DFT results

Formula; Symmetry; Case; Method; Result
Sc₃PdAg₂; P4/mmm; neutral Pd-on-Sc antisite defect (14-fold site), relative to the pure elements, supercell of 24 atoms; DFT-r2SCAN; formation energy E_f 0.22 eV
FrNa₂Cu₃P₂; R3̄m; -; DFT-r2SCAN; "lattice constant a 5.211 Å; lattice constant c 24.17 Å"
Ca₂LaCu₄Ga₂; C2/m; -; DFT-HSE06; theoretical band gap 0.00 eV
TaNi2AlGe2; I4mm; -; DFT-HSE06; ΔE_f -0.25 eV per atom